Calculated properties

Li₃RhAl₄ (1 0 0) in Im-3m by r²SCAN -> work function 2.91 eV
SrLaAu3 in Cmcm by GGA-PBEsol -> volume 25.9 Å³ per atom